Calculated properties

LC-ωPBE-D3(BJ)/SMD//B3LYP-D4 gives the aqueous cleavage of the Si-N bond of Si(NH2)3-N(SiH3)2 (a cluster model of silicon nitride) by HF2⁻ with NH4⁺ (3 further explicit waters, etchant at 1 mol/L, its parts already together, associative path) (remark: this method missed its lab check) a Gibbs free energy of the first intermediate (adduct) relative to the separated reactants at 25 °C of -31.9 kJ mol⁻¹, a ΔG(separated reactants → TS2) at 25 °C (H transfer) of -17.6 kJ mol⁻¹ and a ΔG(isolated reactants → TS3) at 25 °C with the Si-F bond forming in TS3 of -9.1 kJ mol⁻¹.